CdHg3Zn2Te6 (P1, #1) was studied in PBEsol, where its mean distance from Hg to its 4 nearest neighbours equals 2.814 Å.